* Cl₃La₃O₆Re (11-20) surface (No. 176): r2SCAN+rVV10 surface energy γ 0.80 J/m²
* Cu2FeS3 (Cc), (001) surface: r²SCAN surface energy γ 0.57 J/m²
* KB3SeO7 (P21/c), (010) surface: r²SCAN surface energy γ 0.21 J/m²
* CeO₄₈Sn₁₆TcZr₆ (01-11) surface (No. 143): r²SCAN (remark: may be polar) surface energy γ 1.19 J/m²
* Ca₂Ge₃Th₃ (10-12) surface (No. 193): GGA-PBEsol surface energy γ 0.96 J/m²
* Ba3Y4O9 (R32), (10-17) surface: r²SCAN surface energy γ 1.03 J/m²
* AgCu₄Hf (210) surface (No. 216): r²SCAN surface energy γ 2.00 J/m²
* As₄Si₄Ti₃W (001) surface (No. 99): r²SCAN surface energy γ 0.85 J/m²
* O₆Ti₃V (0001) surface (No. 146): r²SCAN surface energy γ 1.42 J/m²
* NaSc(CO3)2 (R-3), (01-12) surface: r²SCAN surface energy γ 0.51 J/m²
* LiNiSm₄ (111) surface (No. 216), spin polarization neglected: r²SCAN surface energy γ 0.88 J/m²
* La₆O₁₂Tc (21-31) surface (No. 148): r²SCAN surface energy γ 0.66 J/m²
* CuSi₃Ti₃ (010) surface (No. 63): r²SCAN surface energy γ 1.95 J/m²
* Na2Ca11Mg21Pt2O36 (Cm), (20-1) surface: r²SCAN surface energy γ 1.70 J/m²
* Co₉Ga₈Sb₂ (12-2) surface (No. 2): r²SCAN surface energy γ 1.12 J/m²
* MoS₃SeW (001) surface (No. 62): r²SCAN surface energy γ 0.04 J/m²
* Ni4B3 (P21/c), (001) surface, no spin: r²SCAN surface energy γ 2.13 J/m²
* CsGaS₂-mC16 (110) surface: r²SCAN surface energy γ 0.13 J/m²
* MgO₄Sc₂ (210) surface (No. 227): r²SCAN surface energy γ 1.65 J/m²
* Ba₃BrCa₄ClH₁₂ (0001) surface (No. 174): r²SCAN surface energy γ 0.46 J/m²
* OsPdRe₃Ti₅ (112) surface (No. 6): r²SCAN surface energy γ 2.90 J/m²
* HfNZr₂ (041) surface (No. 36): r²SCAN surface energy γ 2.06 J/m²
* PdSbO4 (P21/c), (10-1) surface: r²SCAN surface energy γ 1.11 J/m²
* CuAlTe2 (I-42d), (102) surface: r2SCAN+rVV10 surface energy γ 0.57 J/m²